formula	symmetry	system	functional	remark	result
Ru(0001) fully covered with fcc-site H	-	O atom (in a molecule with no bond to the surface; bonded to C and Hf; O-C 1.39 Å, O-Hf 1.93 Å; one of 3 alike) of intact adsorbed Hf(OMe)4, coverage 0.99 per nm²	RPBE ΔSCF on r²SCAN+rVV10 geometries	not checked against measurements; the hole is probably overscreened in this small cell	core-level O 1s binding-energy shift (relative to O bonded to C and Hf in gaseous Hf(OMe)4, after adding the adsorbate-free surface's work function) -0.91 eV
HfSiO4	I41/amd	Si on Hf's site next to Si on Hf's site, charge 0, atom: O with 2 Si at 1.64 to 1.69 Å, 1.7 Å from the defect	r²SCAN ΔSCF	such values missed their lab check	O 1s binding energy shift with respect to the pristine bulk 0.14 eV; initial-state O 1s binding-energy shift with respect to the pristine crystal -0.17 eV; final-state term of the O 1s CLS (referenced to the defect-free bulk) 0.31 eV
indium gallium oxide (amorphous, 1 In per 5 Ga)	-	O atom (of a hydroxyl; neighbours Ga at 1.98 Å (which has 6 O), In at 2.23 Å (7 O); H at 0.964 Å; 0.96 Å from the defect) at interstitial H (charge -1; as a hydroxyl; nearest metals Ga at 2.6 Å, In at 2.7 Å, Ga at 2.8 Å, Ga at 3.1 Å and Ga at 3.2 Å)	r²SCAN ΔSCF	a learned potential made the glass; metals trap two of the electrons, and in HSE06 such forms are almost never as stable as charge +1; includes a lasting rearrangement of the glass; without the cell's charged background, about 0.2 eV higher per unit of positive charge	O 1s core-level binding energy shift relative to the O average in the defect-free film 0.67 eV
β-Ga₂O₃	C2/m	Pt atom occupying a Ga lattice site, charge -1, on the Ga site with 6 O at 1.94 to 2.07 Å, atom: O with 2 Ga at 1.79 to 1.86 Å, 2.7 Å from the defect	HSE06 ΔSCF on r²SCAN geometries	such values missed their lab check	O 1s XPS chemical shift vs. the equivalent site in the defect-free crystal -1.72 eV; O 1s core-level shift with respect to the site-averaged pristine bulk value -1.95 eV
bare a-Al₂O₃ surface	-	O atom (bonded to H and C, and to Al of the surface) of intact adsorbed EtOH, coverage 0.90 per nm²	PBEsol ΔSCF on r²SCAN+rVV10 geometries	not checked against measurements; one small patch, and a learned potential made the glass; at best metastable, as a reacted form is lower	O 1s core-level shift relative to O bonded to H and C in gaseous EtOH 1.64 eV
amorphous phase of InGaZnO₄ (3 K/ps quench)	-	O atom (neighbours Ga at 1.80 Å (which has 4 O), Zn at 1.96 Å (4 O), Zn at 1.99 Å (5 O); 3.98 Å from the defect) at an O vacancy holding one H (charge -1; as H on metal; the missing O was bonded to 2 In and 2 Zn; nearest metals In at 1.7 Å, Zn at 1.9 Å, In at 2.1 Å, Zn at 2.4 Å and Ga at 3.4 Å)	LAK ΔSCF on r²SCAN geometries	not checked against measurements; a learned potential made the glass; it may ionize in a larger cell; metals trap two of the electrons, and in HSE06 such forms are almost never as stable as charge +1; without the cell's charged background, about 0.2 eV higher per unit of positive charge	O 1s core-level binding energy shift relative to the O average in the defect-free film -0.80 eV
amorphous indium gallium zinc oxide with an atomic ratio of In:Ga:Zn = 3:1:2	-	O atom (neighbours Ga at 1.83 Å (which has 4 O), In at 2.11 Å (5 O), Zn at 2.18 Å (4 O), In at 2.33 Å (6 O); 1.65 Å from the defect) at an O vacancy (charge +2; the missing O was bonded to 1 In, 2 Ga and 1 Zn; nearest metals Zn at 2.2 Å, Ga at 2.3 Å, Ga at 2.4 Å, In at 2.5 Å and Zn at 3.4 Å)	r²SCAN ΔSCF	not checked against measurements; a learned potential made the glass; without the cell's charged background, about 0.2 eV higher per unit of positive charge	O 1s core-level binding energy shift relative to the O average in the defect-free film 0.73 eV
amorphous In-Zn oxide (In:Zn = 1:1)	-	O atom (neighbours Zn at 1.99 Å (which has 4 O), In at 2.10 Å (6 O), In at 2.23 Å (6 O), In at 2.28 Å (5 O)), defect-free, quenched sample 5	HSE06 ΔSCF on r²SCAN geometries	not checked against measurements; a learned potential made the glass	O 1s core-level binding energy shift relative to the O average in the defect-free film 0.00 eV
amorphous indium gallium zinc oxide with an atomic ratio of In:Ga:Zn = 1:1:2	-	O atom (of a hydroxyl; neighbours Zn at 2.00 Å (which has 4 O), Zn at 2.03 Å (4 O), Zn at 2.11 Å (4 O); H at 0.986 Å; 0.99 Å from the defect) at interstitial H (charge -1; as a hydroxyl; nearest metals Zn at 2.4 Å, Zn at 2.5 Å, Zn at 2.5 Å, Ga at 2.5 Å and Zn at 2.9 Å)	LAK ΔSCF on r²SCAN geometries	a learned potential made the glass; it may ionize in a larger cell; metals trap two of the electrons, and in HSE06 such forms are almost never as stable as charge +1; without the cell's charged background, about 0.2 eV higher per unit of positive charge	O 1s core-level binding energy shift relative to the O average in the defect-free film 0.72 eV
amorphous SiO₂ with an orthorhombic Hf₀.₅Zr₀.₅O₂(100) overlayer	-	O atom (bonded to 2 Si at 1.56 to 1.71 Å with an angle of 134°; 1.8 Å from the defect's centre; 5.9 Å into the amorphous SiO2 from the other interface) at an O vacancy (charge +2; 5.8 Å into the amorphous SiO2 from the interface) in a stack	PBEsol ΔSCF on HSE06 geometries	atoms' shifts narrowly missed their lab check; one small model of the interface; the alloy is an ordered stand-in; a final state kept from drawing electrons into an empty level; includes this model's interface dipole	O 1s core-level binding-energy shift relative to the mean line inside the defect-free orthorhombic Hf₀.₅Zr₀.₅O₂ 4.33 eV; ΔE_IS(O 1s) relative to the mean line in defect-free o-Hf₀.₅Zr₀.₅O₂ 3.01 eV; final-state binding-energy shift ΔE_final of O 1s w.r.t. the interior average of defect-free o-phase Hf₀.₅Zr₀.₅O₂ 1.32 eV